Formula, Symmetry, Functional, Result
Cs3La6Sb3TeS5, P31m, r2SCAN+rVV10, density ρ 5.04 g/cm3; E_coh 4.89 eV/atom
Sr6Ti4IrNbV12O48, P-1, DFT (r2SCAN), density ρ 3.83 g/cm3; ΔE vs. competing phases 3 meV atom⁻¹; E_coh 6.11 eV/atom
FeGe16Si6O44(PO4), C2, DFT (r2SCAN), density ρ 3.79 g/cm3; ΔE vs. competing phases 72 meV atom⁻¹; E_coh 5.33 eV/atom
CdBe4Te5, I-4m2, r2SCAN+rVV10, density ρ 5.31 g/cm3; ΔE vs. competing phases 34 meV atom⁻¹; E_coh 3.38 eV/atom